DFT results

With HSE06, we obtain for an O vacancy near the interface of SiO2 on the polar faces of Al0.25Ga0.75N (1.0 Å into the amorphous SiO2 from interface 1, the metal face, (0001), of Al0.25Ga0.75N against SiO2, at a site bonded to 1 Al + 1 Si) (remark: one site in one model; a metastable level; includes a wider rearrangement of the stack; this method missed its lab check; includes rebonding) a vertical level above valence band of Al0.25Ga0.75N (charge +1 to +2) of 0.01 eV, a relaxation energy after the vertical transition (charge +1 to +2) of 2.63 eV and a mass-weighted displacement ΔQ between the charge states (+2/+1) of 16.8 amu^½ Å.

With HSE06, we obtain for an N vacancy near the interface of Al2O3 on Al0.25Ga0.75N(0001) (6.1 Å into the Al0.25Ga0.75N from interface 2, the N face, (000-1), of Al0.25Ga0.75N against Al2O3, at a site bonded to 1 Al + 3 Ga) (remark: one site in one model; this method missed its lab check) a vertical level above valence band of Al0.25Ga0.75N (charge +1 to 0) of 3.99 eV, a relaxation energy after the vertical transition (charge +1 to 0) of 0.72 eV, a vertical level above valence band of Al0.25Ga0.75N (charge 0 to +1) of 2.40 eV and a relaxation energy after the vertical transition (charge 0 to +1) of 0.87 eV.